Computed values

We ran a mean-field microkinetic model on rev-vdW-DF2 (worse than guessing on published processes) on sequential thermal exposure of Sc/Si-terminated ScSi(010) (axes c < a < b) to ScBr3, then SiHCl3, then H2 for ScSi ALD (doses: 10 Pa for 2 s then 100 Pa for 10 s then 100 Pa for 10 s, with 5 s purges) (remark: this model missed its lab check; depends on steps whose barriers are unknown; the model has no silicide that is richer in Si; some by-products' volatility is assumed; saturation is unsure, as dense layers rebuild the surface; by-products leave only because the model's crowding weakens their binding; self-limited growth) and found that its net number of Sc atoms deposited per unit area per cycle at 400 °C is 0.64 atoms/nm².